Simulation summary

## bare RuAl(110) surface, surface Ru atom (bonded to 6 Al and 4 Ru, and to 2 C and Ni of the adsorbate; 0.2 Å above the adsorbate-free surface's top heavy atom; one of 2 alike) beside intact adsorbed NiCp2, areal coverage of 1.00 per square nanometer
r²SCAN ΔSCF on r²SCAN+rVV10 geometries results
remark: its lab check passed, but had no case like this; partly dissociated, with a bond stretched by over 18%
core-level Ru 3d5/2 binding-energy shift (relative to the substrate's own line): 0.39 eV
initial-state part of the Ru 3d5/2 shift (relative to the substrate's own line): 0.47 eV
final-state (screening) part of the Ru 3d5/2 shift (relative to the substrate's own line): -0.08 eV